First-principles data

[HSE06 hybrid DFT] Cu2Mn2O7 [C2/c]: maximum absolute local magnetic moment on Mn (atomic-sphere integration) = 1.48 Bohr magnetons, maximum absolute local magnetic moment on Cu (atomic-sphere integration) = 0.73 Bohr magnetons
[r2SCAN+U+rVV10] Tl3TiCl6 [P21/c]: m*_DOS (electrons) = 4.9 m_e, effective density of states in the conduction band at 300 K = 2.7e+20 cm⁻³, splitting between the lowest CB and the next like-spin CB = 0.00 eV, energy offset to the CBM of the other spin channel = 0.53 eV, effective hole mass = 5.4 m_e, valence-band density-of-states effective mass = 4.6 m_e
[r2SCAN meta-GGA] La2Co4Ge3Sb [P4mm]: average net Bader charge per La atom = 1.52 e, average net Bader charge per Co atom = -0.21 e, average net Bader charge per Ge atom = -0.54 e, average net Bader charge per Sb atom = -0.59 e
[r2SCAN meta-GGA] RhPd3Sb2 [C2/m]: imaginary dielectric function ε2 (interband only) at 3 eV = 11, imaginary dielectric function ε2 (interband only) at 5 eV = 7.1
[r2SCAN+rVV10] C8H4CuN4NiS4 [P42/mmc]: bare intraband plasma frequency ħω_p = 0.33 eV, lowest bulk plasmon energy = 4.13 eV, interband absorption onset energy = 1.09 eV, transparency bandwidth above the plasmon resonance = 0.17 eV, solar absorptance at zero transmittance = 83 %, T_lum (film thickness 10 nm) = 93 %
[r2SCAN+rVV10] RbGeI2Br [Cm]: formation energy per atom = -1.0 eV/atom
[r2SCAN+rVV10] CsYbCoS3 [Cmcm]: mean energy of the filled cobalt 3d states measured from the Fermi level = -2.67 eV, S 3p orbital occupancy per atom = 4.8, mean energy of the filled sulfur 3p states measured from the Fermi level = -2.57 eV
[r2SCAN meta-GGA] Rb4SrU3O12 [Im-3m]: splitting of the top two valence bands = 0.00 eV
[r2SCAN+rVV10] SnSb3Te6 [Cm]: shortest Sb–Te distance = 2.95 Å, shortest Sn–Te distance = 2.98 Å
[r2SCAN+rVV10] BaAu2SnSb [I-4m2]: Vzz at the Sb nucleus = -16.0 ×10²¹ V/m², Sb quadrupolar asymmetry parameter ηQ = 0.00, abs(CQ) for Sb = 210 MHz, highest Sb NQR frequency = 63.1 MHz
[r2SCAN meta-GGA] Ba2SrWO6 [Fm-3m]: B/G ratio = 2.53, vl = 5.15 km/s, vt = 2.62 km/s, mean sound velocity vm = 2.94 km/s, TD = 347 K, minimum lattice thermal conductivity = 0.91 W m-1 K-1
[r2SCAN meta-GGA] Sb6O7(SO4)2 [Ccc2]: dE_g/dP = 28.9 meV/GPa, calculated derivative of the band gap with respect to ln V = -1.19 eV, bulk modulus under hydrostatic loading = 41.3 GPa